First-principles data

Crystal & Space group & System & Functional & Remark & Result \\
\hline
rhodplumsite (Rh$_{3}$Pb$_{2}$S$_{2}$) & - & P$_\text{S}$ center, on 1 of 8 sublattice sites & r2SCAN & - & density of states within about 0.4 eV of the Fermi level 0.447 states/eV per atom \\
Hf$_{3}$Zr$_{2}$N$_{5}$ & C2/m & Vac$_\text{N}^{0}$ center (site 1 of 3), 30-atom simulation cell & PBEsol & - & density of states within about 0.4 eV of the Fermi level 0.301 states/eV per atom \\
Ta$_{7}$TiC$_{8}$ & Pmmm & - & LDA & - & density of states within about 0.4 eV of the Fermi level 0.311 states/eV per atom \\
Ta3Ti & Fm-3m & - & r2SCAN & - & density of states within about 0.4 eV of the Fermi level 1.508 states/eV per atom; energy of mixing from Ta and Ti in the Im-3m structure 24.05 meV/atom \\
CoIr$_{3}$Ga$_{12}$ & Amm2 & - & PBEsol & - & density of states within about 0.4 eV of the Fermi level 0.273 states/eV per atom; energy of mixing from IrGa3 and CoGa3 in the P42/mnm structure -2.524 meV/atom \\
hP12-WB$_{2}$ & - & N$_\text{B}$ center (site 3 of 3), N doping level: 4.17% & PBEsol & - & density of states within about 0.4 eV of the Fermi level 0.383 states/eV per atom \\
Mg4InSb & R-3m & Ge substituting for Sb, 1 in 4 & PBEsol & - & density of states within about 0.4 eV of the Fermi level 0.231 states/eV per atom \\
MnFe$_{6}$Co & Amm2 & Vac$_\text{Mn}^{0}$ center, 32-atom simulation cell & PBEsol & - & density of states within about 0.4 eV of the Fermi level 1.068 states/eV per atom; spin polarisation near the Fermi level 22.75 %; net spin moment of the cell 63.4 μB; largest spin moment on one atom 2.338 μB \\
TaMoN$_{2}$ & P$\bar{3}$m1 & C$_\text{N}$ center, C doping level: 25% & LDA & - & density of states within about 0.4 eV of the Fermi level 0.329 states/eV per atom \\
WGeSi & I4mm & Al$_\text{Ge}$ center, Al doping level: 11.1% & r2SCAN & doubtful: the average over energy may be far from the value at the Fermi level itself, and can even change the other way & density of states within about 0.4 eV of the Fermi level 0.175 states/eV per atom \\
Al8C3N4 & R-3m & neutral Al-on-C antisite (6-fold site), 45-atom cell & PBEsol & - & density of states within about 0.4 eV of the Fermi level 0.085 states/eV per atom \\
TaNbSi$_{4}$ & P2 & - & r2SCAN & - & density of states within about 0.4 eV of the Fermi level 0.280 states/eV per atom \\
V$_{5}$B$_{2}$Si & I4/mcm & C$_\text{B}$ center, C doping level: 25% & LDA & - & density of states within about 0.4 eV of the Fermi level 0.410 states/eV per atom \\
HfZr2AlC4 & Pmmm & neutral Zr-on-Hf antisite, 32-atom cell & PBEsol & - & density of states within about 0.4 eV of the Fermi level 0.367 states/eV per atom \\
NbSb$_{2}$O$_{7}$F & Cmmm & - & PBEsol & doubtful & density of states within about 0.4 eV of the Fermi level 0.058 states/eV per atom \\
LiAg & P4/mmm & - & PBE & doubtful & density of states within about 0.4 eV of the Fermi level 0.274 states/eV per atom \\
W$_{3}$MoSi$_{8}$ & Pmmm & Vac$_\text{Si}^{0}$ center (next to 2 Mo, 5 Si and 3 W), 24-atom simulation cell & PBE & - & density of states within about 0.4 eV of the Fermi level 0.372 states/eV per atom \\
HfTa$_{2}$C$_{3}$ & Immm & Si$_\text{C}$ center (site 1 of 2), -1.5% (001) biaxial strain ({110} of the parent cubic lattice), 1 out of 15 replaced & PBE & - & density of states within about 0.4 eV of the Fermi level 0.270 states/eV per atom \\
Fe$_{3}$Pt$_{4}$Ni$_{5}$ & Pmmm & Zn$_\text{Pt}$ center (site 1 of 2), Zn doping level: 25% & PBEsol & - & density of states within about 0.4 eV of the Fermi level 0.937 states/eV per atom; spin polarisation near the Fermi level -53.53 %; net spin moment of the cell 12.77 μB; largest spin moment on one atom 3.003 μB \\
Ta5NbN3 & Cm & - & r2SCAN & - & density of states within about 0.4 eV of the Fermi level 0.345 states/eV per atom \\
Ge$_{7}$Si & R3 & - & LDA & doubtful & density of states within about 0.4 eV of the Fermi level 0.185 states/eV per atom \\
TaWCN & Pmm2 & Si substituting for C (next to 2 Ta and 4 W), 25% Si & PBE & - & density of states within about 0.4 eV of the Fermi level 0.151 states/eV per atom \\
Mn$_{3}$Co$_{3}$AsP$_{2}$ & P$\bar{6}$2m & - & LDA & - & density of states within about 0.4 eV of the Fermi level 0.780 states/eV per atom; spin polarisation near the Fermi level -22.93 %; largest spin moment on one atom 2.659 μB \\
CaF2-type CoSi$_{2}$ & - & N$_\text{i}^{0}$ center, 24-atom simulation cell & PBE & - & density of states within about 0.4 eV of the Fermi level 0.311 states/eV per atom \\